Computed values

- reaction Al(C2H5)(EtCp)* → Al(C2H5)* + (EtCp)* on Al/Ni-terminated NiAl(110): optB88-vdW//rev-vdW-DF2 (remark: this method puts whole depositions too far uphill) Δ_rE for separately adsorbed species 0.15 eV
- splitting of CHCHO* into co-products HCO* and CH* on the (111) face of platinum: optB88-vdW//rev-vdW-DF2 (remark: not checked against measurements) Δ_rE for separately adsorbed species -0.52 eV
- the reaction CH3CHC* → CH2CHC* + H* on Si-terminated NiSi2(111): rev-vdW-DF2 (remark: not checked against measurements) Δ_rE for separately adsorbed species 0.08 eV
- the reaction Al(EtCp)Cl* → AlCl* + (EtCp)* on Al-terminated RuAl(100): rev-vdW-DF2 (remark: this method puts whole depositions too far uphill) Δ_rE for separately adsorbed species 0.14 eV
- dissociation of adsorbed MoOF4 into adsorbed MoOF3 and F on Mo(110): optB88-vdW//rev-vdW-DF2 (remark: this method puts whole depositions too far uphill) Δ_rE for separately adsorbed species -0.61 eV
- β-Si3N4(0001) slab carrying 6.0 OH and 6.0 NH surface groups per nm², reaction O-H* + Hf(NMe2)4 → O-Hf(NMe2)3* + HNMe2 (Hf(NMe2)4 = tetrakis(dimethylamido)hafnium) at a full inhibitor layer of bis(dimethylamino)dimethylsilane (bound by SiMe2(NMe2)2 + H* → SiC4H12N* + C2H7N; 2.0 per nm²), less one molecule per cell,, in-plane cell area 1.50 nm²: ωB97M-V//r²SCAN+rVV10 (remark: not checked against measurements; the slab has a lower form) reaction energy from the separated reactants to the adsorbed products -2.02 eV
- step c-[CH2CH2CH2CHCH](ad) → c-[CH2CH2CHCHCH](ad) + H(ad) on the Si-terminated (112) facet of tetragonal-phase MoSi2: optB88-vdW//rev-vdW-DF2 (remark: not checked against measurements; the surface itself rearranges) Δ_rE for separately adsorbed species -0.10 eV
- the reaction SiHCl3* → SiCl3* + H* on Si-terminated C54-TiSi2(111) precovered with 8.8 Si per nm², 1.36 nm² cell: RPBE//rev-vdW-DF2 (remark: not checked against measurements) Δ_rE for separately adsorbed species -0.48 eV